{"compound": "KTaO3 (perovskite, 8 f.u. cell, 6 Nb in place of Ta)", "system": "one quasi-random cell, stress-free, space group Cm, pseudocubic axes a ≤ b ≤ c", "method": "DFT-PBEsol", "remark": "not checked against measurements; one mode may be slightly unstable; includes local shifts around the defects", "mean polar displacement of Ta along a [Å]": 0.064, "mean polar displacement of Ta along b [Å]": 0.064, "mean polar displacement of Ta along c [Å]": 0.051}